First-principles data

With PBE, we obtain for the (11-20) face of CdZnSeTe in R3m (6.6-Å-thick slab) an IP of 5.5 eV.

With SCAN, we obtain for the (110) surface of 3C-SiC in F-43m (7.7 Å film, hydrogen-capped) an IP of 5.3 eV.